First-principles data

formula  system  method  remark  result
amorphous In-Ga-Zn-O (In:Ga:Zn = 2:1:3)  O atom (bonded to 1 In and 2 Zn at 1.94 to 2.07 Å), defect-free, quenched sample 3  r2SCAN  such values missed their lab check; a learned potential made the glass  ¹⁷O quadrupole coupling constant (C_Q) 3.55 MHz; quadrupole asymmetry parameter η 0.82
amorphous In-Ga-Zn-O (In:Ga:Zn = 2:1:2)  O atom (bonded to 3 In; 3.48 Å from the defect) at an O vacancy holding one H (charge -1; as H on metal; the missing O was bonded to 1 In, 1 Ga and 1 Zn; nearest metals Ga at 1.5 Å, Zn at 1.9 Å, In at 2.0 Å, Zn at 3.4 Å and Zn at 3.7 Å)  LAK on r2SCAN geometries  such values missed their lab check; a learned potential made the glass; it may ionize in a larger cell; metals trap two of the electrons, and in HSE06 such forms are almost never as stable as charge +1  ¹⁷O quadrupole coupling constant (C_Q) 3.43 MHz
amorphous In-Ga-Zn-O (In:Ga:Zn = 2:3:1)  O atom (bonded to 2 In and 2 Ga at 1.93 to 2.39 Å), defect-free, quenched sample 3  HSE06 on r2SCAN geometries  such values missed their lab check; a learned potential made the glass  ¹⁷O quadrupole coupling constant (C_Q) 2.25 MHz
amorphous Ga-Zn-O with Ga:Zn = 1:2  O atom (bonded to 4 Zn; 2.79 Å from the defect) at an O vacancy (charge +2; the missing O was bonded to 1 Ga and 3 Zn; nearest metals Ga at 2.1 Å, Zn at 2.3 Å, Zn at 2.4 Å, Zn at 2.5 Å and Zn at 3.2 Å)  LAK on r2SCAN geometries  such values missed their lab check; a learned potential made the glass  ¹⁷O quadrupole coupling constant (C_Q) -1.78 MHz
amorphous In-Zn oxide (In:Zn = 1:1)  O atom (bonded to 3 In and 1 Zn; to 4 In without the defect; 3.08 Å from the defect) at an O vacancy (charge +2; the missing O was bonded to 2 In and 2 Zn; nearest metals Zn at 2.1 Å, In at 2.3 Å, Zn at 2.5 Å, In at 3.0 Å and In at 3.6 Å)  LAK on r2SCAN geometries  such values missed their lab check; a learned potential made the glass; includes a lasting rearrangement of the glass  ¹⁷O quadrupole coupling constant (C_Q) 3.22 MHz
amorphous In-Ga-Zn-O (In:Ga:Zn = 1:3:6)  O atom (bonded to 2 Ga and 1 Zn; 3.72 Å from the defect) at interstitial H (charge +1; as a hydroxyl; nearest metals Zn at 2.3 Å, Zn at 2.4 Å, Zn at 2.5 Å, Ga at 2.8 Å and Zn at 2.8 Å)  LAK on r2SCAN geometries  such values missed their lab check; a learned potential made the glass  ¹⁷O quadrupole coupling constant (C_Q) 4.65 MHz
amorphous In-Ga-O with In:Ga = 1:2  O atom (bonded to 2 In and 1 Ga; 3.84 Å from the defect) at interstitial H (charge -1; as a hydroxyl; nearest metals Ga at 2.5 Å, In at 2.7 Å, Ga at 3.1 Å, In at 3.2 Å and Ga at 3.2 Å)  LAK on r2SCAN geometries  such values missed their lab check; a learned potential made the glass; the structure isn't a minimum in HSE06; metals trap two of the electrons, and in HSE06 such forms are almost never as stable as charge +1; includes a lasting rearrangement of the glass  ¹⁷O quadrupole coupling constant (C_Q) 5.21 MHz
amorphous In-Ga-O with In:Ga = 1:5  O atom (bonded to 1 In and 2 Ga; 3.73 Å from the defect) at interstitial H (charge +1; as a hydroxyl; nearest metals Ga at 2.4 Å, Ga at 2.6 Å, Ga at 2.9 Å, Ga at 2.9 Å and In at 3.1 Å)  LAK on r2SCAN geometries  such values missed their lab check; a learned potential made the glass; includes a lasting rearrangement of the glass  ¹⁷O quadrupole coupling constant (C_Q) -3.98 MHz